According to DFT (r2SCAN), Ge at the Σ5 (210)[001] symmetric tilt grain boundary in bcc Mo (most stable site, one solute atom per 0.89 nm²) has a shortest Ge-Mo distance from the solute of 2.54 Å, a Bader charge of the Ge solute of -0.69 e and a Voronoi volume of the Ge solute of 14.8 Å³.